{"compound": "4H-SiC", "space_group": "P63mc", "system": "complex of a C-on-Si antisite and Cl substituting for C, 4H polytype, charge 0, spin 1/2, on the hexagonal site of C and the quasi-cubic site of Si, about Cs symmetry, nucleus: C with 4 Si at 1.83 to 1.89 Å, 1.83 Å from the atom with the most spin", "method": "r2SCAN on HSE06 geometries", "remark": "in a test radical the isotropic part was over 25% off the all-electron value", "A_iso(¹³C) [MHz]": 30.8, "axial component b of the carbon-13 hyperfine tensor (A∥ = a + 2b) [MHz]": 1.97}
{"compound": "cubic diamond (C)", "system": "complex of a substitutional Be impurity and a substitutional Be impurity, charge 0, spin 1, about C3v symmetry, nucleus: C with 3 C at 1.50 to 1.57 Å and 1 Be at 1.60 Å, 2.99 Å from the atom with the most spin, mean of 3 alike", "method": "PBEsol on HSE06 geometries", "A_iso(¹³C) [MHz]": 8.83, "axial component b of the carbon-13 hyperfine tensor (A∥ = a + 2b) [MHz]": 4.68, "local spin population from Voronoi analysis [electrons]": 0.072}